First-principles data

With OFR2, we obtain for neutral antisite niobium on the hafnium sublattice (site 1 of 2) in titanium hafnium niobium oxide (TiHf2NbO8) in Cmm2 (24-atom supercell, referenced to the pure elements) (remark: doubtful: it includes the strain energy of another functional's geometry) a formation energy of 2.82 eV.
Calculations on the (110) surface plane of magnesium manganese gallium nitride (Mg2MnGaN4) in Pmn2_1 (t_film = 8.5 Å) with WC yield an electron affinity (EA) of 3.01 eV.
With rev-vdW-DF2, we obtain for the (010) surface plane of CuAl2Se3I in Cm (t_film = 9.7 Å) a VBM depth below vacuum of 5.14 eV.
Calculations on Li substituting for Pd (next to 3 Cd and 6 La) in LaPdCd in P31m (1 in 9) with PET-OMAD-S (machine-learned potential) yield a ΔE_sub of 1.74 eV.
With vdW-DF-C09, we obtain for the (311) surface plane of L12 TiIr3 in Pm-3m (t_film = 3.5 Å) a workfunction of 4.43 eV.
With DFT-r2SCAN, we obtain for a neutral vacancy on the yttrium sublattice in intermetallic Y2Cu2Ga in C2/m (35 atoms/cell) an electronic density of states near the Fermi level (within about 0.4 eV) of 0.652 states/eV per atom.
With DFT-r2SCAN, we obtain for Ag3In2Sn2 in C2/m an average volume per atom of 23.2 Å3/atom.
Calculations on magnesium telluride (MgTe) in F-43m with HSE06@PBE yield a theoretical bandgap of 3.19 eV. As measured, it has a band gap of 3.4 eV (zincblende, direct, low temperature).
With DFT-PBEsol, we obtain for Al substituting for Co in YCoSn in Pnma (1 in 8) a ΔE_sub of 0.00 eV.
Calculations on the (110) surface of MgCdTe2 in Pmc21 (15.8 Å film) with MACE-MPA-0+D3(BJ) (machine-learned potential) yield a γ_surf of 0.36 J/m^2.
With DFT-PBEsol, we obtain for a niobium atom occupying a vanadium lattice site in scandium vanadium rhodium boride (Sc2VRh5B2) in P4/mbm (1 out of 4) a ΔE_sub of -0.08 eV.
Calculations on the (110) surface plane of intermetallic Sc5Ag4In in P4/mmm (t_film = 4.8 Å) with HSEsol yield a theoretical bandgap of 0.00 eV.
Calculations on a palladium atom occupying a copper lattice site (6-fold site) in intermetallic ScCu5 in P6/mmm (with 10% palladium) with r²SCAN+D3(BJ)-ATM yield an electronic density of states near the Fermi level (within about 0.4 eV) of 0.497 states/eV per atom.
With HISS, we obtain for the (11-20) surface plane of V4InC2Sb in P-6m2 (t_film = 7.7 Å) an electronic density of states near the Fermi level (within about 0.2 eV) of 0.313 states/eV per atom.
Calculations on UFe2Si2 in I4/mmm with DFT-PBEsol yield a magnetic moment per atom of 0.06 μB/atom.
Calculations on the (110) surface of Ti8Nb in I4/mmm (12.3 Å film) with DFT-r2SCAN yield a workfunction of 4.15 eV.
Calculations on the (110) surface plane of intermetallic MoCu in P4/mmm (t_film = 9.1 Å) with DFT (LDA) yield a workfunction of 4.77 eV.
With r²SCAN+D3(BJ), we obtain for ordered ZrSe0.5Te0.75S0.75 in Cm a bulk modulus of 28 GPa.
Calculations on lithium barium cadmium silicide (Li2BaCd2Si2) in C2/m with OFR2 yield a theoretical bandgap of 0.00 eV.
With DFT-r2SCAN, we obtain for a niobium atom occupying a molybdenum lattice site (site 2 of 2) in intermetallic V5Mo3 in P4/mmm (1 out of 12) a ΔE_sub of 0.51 eV.
Calculations on a neutral vacancy on the tellurium sublattice (site 3 of 3) in ordered CdS0.625Te0.375 in Cm (32 atoms/cell) with DFT-PBEsol yield a theoretical largest spacing between adjacent energy levels near the Fermi level of 0.377 eV and a theoretical energy separation between the highest filled and lowest empty states of 0.377 eV.
With DFT (LDA), we obtain for the (11-20) surface plane of sodium beryllium phosphide (NaBeP) in P6_3/mmc (t_film = 9.2 Å) (remark: doubtful: it includes the strain energy of another functional's geometry) a γ_surf of 1.11 J/m^2.
Calculations on intermetallic CaAg2In in P6_3/mmc with DFT-r2SCAN yield a formation energy per atom of -0.33 eV per atom.
Calculations on the (11-20) surface plane of Hf2GeN in P6_3/mmc (t_film = 4.8 Å) with DFT-HSE06 yield an electronic density of states near the Fermi level (within about 0.2 eV) of 0.324 states/eV per atom.
With HSE12s, we obtain for the (010) surface of Hf4NbC2N3 in Cm (9.0 Å film) a workfunction of 2.41 eV.
Calculations on the (11-20) surface plane of ordered Ga0.8Al0.2As0.8Sb0.2 in R3m (t_film = 8.1 Å) with optPBE-vdW yield an electron affinity (EA) of 4.12 eV.
With DFT-r2SCAN, we obtain for Pt substituting for Ru in Ta2Ru in P-3m1 (1 in 12) a ΔE_sub of 0.40 eV.
Calculations on Zr6Ga2P in P-62m with DFT-r2SCAN yield a crystallographic density Dx of 6.614 g/cm^3, a nearest-neighbor distance averaged over all atoms of 2.797 angstrom, a lattice parameter a of 7.461 angstrom, a length of lattice vector c of 3.738 angstrom and a mean bond length at the Ga site for 9-fold coordination of 2.912 angstrom.
With r²SCAN+rVV10+SOC, we obtain for strontium platinum zinc germanide (Sr2Pt3ZnGe4) in P-4m2 an electronic density of states near the Fermi level (within about 0.4 eV) of 0.398 states/eV per atom.
With DFT-HSE06, we obtain for intermetallic TaPt in P4/nmm a theoretical bandgap of 0.00 eV. In the lab, TaPt (phase not stated) shows a band gap of 0 eV (a metal, no gap).
With TM, we obtain for ordered Hg0.5Zn0.5S0.75Se0.25 in Cm a conduction-band effective mass of 0.08 m_0.
With PET-OMat-S (machine-learned potential), we obtain for hafnium zirconium niobium nitride (Hf6ZrNbN8) in C2 an average volume per atom of 11.7 Å3/atom.